First-principles data

Compound & Case & Functional & Remark & Result \\
\hline
gaseous AgCl(CO) & - & PBE0-D3(BJ) & - & permanent electric dipole moment 5.66 D; highest occupied molecular orbital (HOMO) energy -7.72 eV; calculated HOMO–LUMO gap 5.13 eV; ZPE correction to the electronic energy 22.2 kJ/mol; S°_298 301 J/(mol K); harmonic wavenumber of the strongest infrared band 2252 cm^-1 \\
isolated Cs⁰–Os⁰ atom pair & lowest electronic state found, positive if the Os end is positive & scalar-relativistic r²SCAN & - & electric dipole moment at an internuclear distance of 0.9 Å 3.34 D; electric dipole moment at an internuclear distance of 1 Å -0.64 D; electric dipole moment at an internuclear distance of 1.1 Å -1.92 D; electric dipole moment at an internuclear distance of 1.2 Å -1.20 D; electric dipole moment at an internuclear distance of 1.3 Å -0.54 D; electric dipole moment at an internuclear distance of 1.4 Å -0.42 D \\
gaseous TaEt3 & - & PBE0-D3(BJ) & a ground state's spin is unsure & permanent electric dipole moment 0.51 D; highest occupied molecular orbital (HOMO) energy -4.23 eV; calculated HOMO–LUMO gap 3.65 eV; ZPE correction to the electronic energy 490.7 kJ/mol; S°_298 467 J/(mol K); harmonic wavenumber of the strongest infrared band 3038 cm^-1 \\
gaseous Al(N(CH3)2)2I & - & PBE0-D3(BJ) & - & molecular dipole 2.17 D; highest occupied molecular orbital energy -6.25 eV; calculated HOMO-LUMO gap 5.71 eV; zero-point correction 436.2 kJ/mol; absolute entropy at 298 K and standard pressure 458 J/(mol K) \\
gaseous PH2(hmds) & hmds: bis(trimethylsilyl)amido & PBE0-D3(BJ) & - & permanent electric dipole moment 1.15 D; highest occupied molecular orbital (HOMO) energy -6.88 eV; calculated HOMO–LUMO gap 6.54 eV; ZPE correction to the electronic energy 650.0 kJ/mol; S°_298 549 J/(mol K); harmonic wavenumber of the strongest infrared band 938 cm^-1 \\
gaseous AlH(C2H5)2 & - & ωB97X-D3(BJ) & - & net dipole moment 0.71 D \\
isolated Be⁰–Pt⁰ atom pair & lowest electronic state found, positive if the Pt end is positive & scalar-relativistic r²SCAN & - & electric dipole moment at an internuclear distance of 0.45 Å -2.73 D; electric dipole moment at an internuclear distance of 0.5 Å -2.61 D; electric dipole moment at an internuclear distance of 0.6 Å -2.53 D; electric dipole moment at an internuclear distance of 0.7 Å -2.90 D; electric dipole moment at an internuclear distance of 0.8 Å -3.90 D; electric dipole moment at an internuclear distance of 0.9 Å -5.08 D \\
gaseous [WCl5]2 & - & PBE0-D3(BJ) & a ground state's spin is unsure & permanent electric dipole moment 0.00 D; highest occupied molecular orbital (HOMO) energy -7.28 eV; calculated HOMO–LUMO gap 2.42 eV; ZPE correction to the electronic energy 38.3 kJ/mol; S°_298 614 J/(mol K); harmonic wavenumber of the strongest infrared band 405 cm^-1 \\
isolated Pd⁰–Te⁰ atom pair & lowest electronic state found, positive if the Te end is positive & scalar-relativistic r²SCAN & - & electric dipole moment at an internuclear distance of 0.35 Å -2.68 D; electric dipole moment at an internuclear distance of 0.4 Å -2.69 D; electric dipole moment at an internuclear distance of 0.45 Å -3.08 D; electric dipole moment at an internuclear distance of 0.5 Å -3.65 D; electric dipole moment at an internuclear distance of 0.6 Å 2.17 D; electric dipole moment at an internuclear distance of 0.7 Å 1.45 D \\
gaseous SF & name: sulfur monofluoride & ωB97M-V without VV10//ωB97X-D3(BJ) & - & net dipole moment 0.78 D \\
gaseous PbCl3 & name: lead trichloride & ωB97M-V without VV10//ωB97X-D3(BJ) & - & net dipole moment 2.53 D \\
isolated Ca⁰–Os⁰ atom pair & lowest electronic state found, positive if the Os end is positive & scalar-relativistic r²SCAN & - & electric dipole moment at an internuclear distance of 1.3 Å -0.14 D; electric dipole moment at an internuclear distance of 1.4 Å -0.89 D; electric dipole moment at an internuclear distance of 1.5 Å -1.67 D; electric dipole moment at an internuclear distance of 1.6 Å -2.44 D; electric dipole moment at an internuclear distance of 1.8 Å -5.82 D; electric dipole moment at an internuclear distance of 2 Å -6.34 D \\
isolated Mn⁰–Bi⁰ atom pair & lowest electronic state found, positive if the Bi end is positive & scalar-relativistic r²SCAN & - & electric dipole moment at an internuclear distance of 0.8 Å 1.49 D; electric dipole moment at an internuclear distance of 0.9 Å -2.27 D; electric dipole moment at an internuclear distance of 1 Å -2.49 D; electric dipole moment at an internuclear distance of 1.1 Å -2.87 D; electric dipole moment at an internuclear distance of 1.2 Å -1.01 D; electric dipole moment at an internuclear distance of 1.3 Å -0.74 D \\
isolated Y⁰–Pd⁰ atom pair & lowest electronic state found, positive if the Pd end is positive & scalar-relativistic r²SCAN & - & electric dipole moment at an internuclear distance of 1.3 Å -4.93 D; electric dipole moment at an internuclear distance of 1.4 Å -1.51 D; electric dipole moment at an internuclear distance of 1.5 Å -1.64 D; electric dipole moment at an internuclear distance of 1.6 Å -1.72 D; electric dipole moment at an internuclear distance of 1.8 Å -1.91 D; electric dipole moment at an internuclear distance of 2 Å -2.27 D \\
gaseous Hf(NEtMe)3 & name: tris(ethylmethylamido)hafnium & ωB97M-V without VV10//ωB97X-D3(BJ) & - & net dipole moment 0.67 D \\
gaseous TiCpCl3 & - & ωB97X-D3(BJ) & - & net dipole moment 4.82 D \\
isolated Se⁰–W⁰ atom pair & lowest electronic state found, positive if the W end is positive & scalar-relativistic r²SCAN & - & electric dipole moment at an internuclear distance of 1.4 Å -0.20 D; electric dipole moment at an internuclear distance of 1.5 Å 0.26 D; electric dipole moment at an internuclear distance of 1.6 Å 0.58 D; electric dipole moment at an internuclear distance of 1.8 Å 1.05 D; electric dipole moment at an internuclear distance of 2 Å 1.51 D; electric dipole moment at an internuclear distance of 2.2 Å 3.28 D \\
gaseous Fe(dmbd)(CO)2 & name: dicarbonyl(2,3-dimethylbutadiene)iron & ωB97M-V without VV10//ωB97X-D3(BJ) & a ground state's spin is unsure & net dipole moment 1.33 D \\
gaseous [InH2F]2 & - & PBE0-D3(BJ) & - & permanent electric dipole moment 0.01 D; highest occupied molecular orbital (HOMO) energy -8.55 eV; calculated HOMO–LUMO gap 7.44 eV; ZPE correction to the electronic energy 77.7 kJ/mol; S°_298 360 J/(mol K); harmonic wavenumber of the strongest infrared band 1901 cm^-1 \\
gaseous TiBr & name: titanium monobromide & ωB97M-V without VV10//ωB97X-D3(BJ) & - & net dipole moment 4.56 D \\
gaseous BBr2CH3 & - & ωB97X-D3(BJ) & - & net dipole moment 1.53 D \\
gaseous Ba(OH) & name: hydroxobarium & ωB97M-V without VV10//ωB97X-D3(BJ) & - & net dipole moment 0.79 D \\
gaseous AlH(CH3)2 & - & PBE0-D3(BJ) & - & molecular dipole 0.67 D; highest occupied molecular orbital energy -7.76 eV; calculated HOMO-LUMO gap 6.90 eV; zero-point correction 201.6 kJ/mol; absolute entropy at 298 K and standard pressure 318 J/(mol K) \\
gaseous C4H2 & name: butadiyne & ωB97M-V without VV10//ωB97X-D3(BJ) & - & net dipole moment 0.00 D; static electronic polarizability (αxx + αyy + αzz)/3 7.24 Å^3 \\